[DFT-r2SCAN] melt-quenched amorphous InGaZnO4 (quench rate 3 K/ps), In atom (bonded to 6 O; 2.61 Å from the defect) at interstitial H (charge +1; as a hydroxyl; nearest metals Zn at 2.4 Å, Zn at 2.5 Å, In at 2.6 Å, Ga at 2.9 Å and In at 3.0 Å) (remark: such values missed their lab check, which had only other elements; a learned potential made the glass; includes a lasting rearrangement of the glass): quadrupole coupling C_Q of ¹¹⁵In = 202 MHz, field-gradient asymmetry η = 0.86
[HSE06-D3(BJ)//r2SCAN+rVV10] methylated a-SiO2 (SiOCH model, 2.8 Si-CH3/nm², 1.4 OH/nm²) after the reaction O-H* + MoCl5 → O-MoCl4* + HCl, H2 adsorbed, 1.45 nm² cell (remark: not checked against measurements; one patch of a glass that a learned potential made; the reference surface relaxed to a lower form; the slab may have a lower form): molecular adsorption energy (negative if bound) = -0.05 eV